Compound & Method & Result \\
\hline
Σ3(111) CSL boundary in W hosting hydrogen in interstitial void no. 1 & HSE06 (our DFT code, on a learned potential's structure, coarse mesh) & segregation energy per defect -1.01 eV; boundary energy 2.01 J/m² \\
a (21-30) grain boundary in Ru with S in hole 1 & r2SCAN (CP2K, on a learned potential's structure, mesh ang: 28, transmission mesh ang: 130) & specific resistance 0.877 fΩ m² \\
O hopping along O-Si⁴⁺-O in amorphous SiO2, model A (around 80: Si-O-Si 138° and 171°) & HSE06 (CP2K, on a learned potential's structure) & formation energy relative to the atom in crystalline Si 4.54 eV \\
Sb for Si in plane 4 (site 3, with 4 Si as neighbours) at a contact of amorphous Ti0.50Si0.50 on Si, sample 7 & HSE06 with spin–orbit coupling & segregation energy from the bulk -0.46 eV; shift of the electron barrier -0.663 eV \\
chemisorbed O on 1 ML Ag/Os(0001) strained by +1.6% & r2SCAN (VASP, free layers: 2, k points: 16, layers: 4) & O adsorption energy at 1/4 ML -0.48 eV \\
C hopping along Si³⁺-O-Si⁴⁺ at a Si(110)/SiO2 interface, model A (across 1: Si-O-Si 125°) at -0.1% strain & r2SCAN (VASP, relaxed, arrangements: 3, test path: True) & migration barrier 1.80 eV \\
Si diffusion step via Si(0)–Si(3+)–O (entry 17, with Si–Si distance 2.34 Å and Si–O–Si angle 129°) in Si(110)–SiO$_2$ interface model H strained by -3.0% & PET-MAD (a learned potential, repeats: 2x2x1) & energy change in the hop -0.02 eV \\
the insertion of GeH(CH3) into H3C-SiH3 & CCSD(T) at the basis limit & insertion barrier 74.94 kJ/mol; reaction energy -147.58 kJ/mol; singlet-triplet gap of the attacker 122.48 kJ/mol \\
O$_{ads}$ on Ru(0001) covered with one monolayer of Rh and then dosed with 3 L of O$_2$ at 400 K & the mean of r2SCAN and BEEF-vdW & adsorption energy of the last O atoms -1.83 eV; mean O adsorption energy -1.85 eV \\
O$_2$ on 3/4 ML O/Ru(0001) & the mean of r2SCAN and BEEF-vdW & O2 dissociation barrier 0.34 eV; O2 dissociative adsorption energy -2.93 eV; work function before O2 arrives 6.53 eV \\
P substituting for Si in plane 4 (site 1, 4 Si neighbors) at the a-Ti$_{0.50}$Si$_{0.50}$/Si interface, sample 14 & DFT-r2SCAN & volume added by the dopant -0.428 Å³; energy left once the dopant is taken out -9e-05 eV; volume change left once the dopant is taken out, in size 0.15 Å³ \\
As substituting for Ge in an amorphous Ti$_{0.33}$(Si,Ge)0.67 contact film on Si$_{0.5}$Ge$_{0.5}$ (sample 3, site 3, 4 Ti and 2 Si neighbors) & DFT-r2SCAN & volume added by the dopant -0.932 Å³; energy left once the dopant is taken out 0.00097 eV; volume change left once the dopant is taken out, in size 0.21 Å³ \\